Ga2TeS in P63mc, at 3 GPa
functional: PET-OMat-S+D3(BJ) (machine-learned potential)
remark: without LO-TO splitting
maximum zone-center phonon frequency (no LO-TO splitting): 320 cm-1

tetragonal CdNa₂OTe in No. 123
functional: SevenNet-0 (machine-learned potential)
incompressibility: 49 GPa